Computed values

tetragonal Mn<sub>4</sub>P<sub>2</sub>Sc (P4<sub>2</sub>/mnm, no. 136) by DFT-LDA (remark: doubtful: it includes the strain energy of another functional's geometry) → formation energy per atom -0.85 eV per atom
SnZrBr6 (C2/m), sheet, 1 layer by rVV10 → formation energy per atom -1.35 eV per atom
tetragonal Nb<sub>4</sub>Ti<sub>4</sub>Zn (I4/mmm, no. 139) by PET-MAD-S 1.6 (machine-learned potential) → formation energy per atom -0.05 eV per atom
Au2C3Se3 (P-1) by PET-OMAD-S (machine-learned potential) → formation energy per atom 0.24 eV per atom
orthorhombic CFe<sub>2</sub>SiU (Cmcm, no. 63) by DFT-LDA (remark: doubtful: it includes the strain energy of another functional's geometry) → formation energy per atom -0.44 eV per atom
orthorhombic KO<sub>4</sub>Pt<sub>2</sub>Rb (Amm2, no. 38) by HSE (remark: doubtful: it includes the strain energy of another functional's geometry) → formation energy per atom -0.90 eV per atom
Ti4TaMo3C6 (P1) by HSE → formation energy per atom -0.65 eV per atom
rhombohedral CaP<sub>2</sub>Zr (R3m, no. 160) by r²SCAN → formation energy per atom -1.39 eV per atom